DFT results

| crystal | space group | theory | calculated bandgap [eV] |
|---|---|---|---|
| Rb4SeTe | R-3m | DD-RSH-CAM | 3.75 |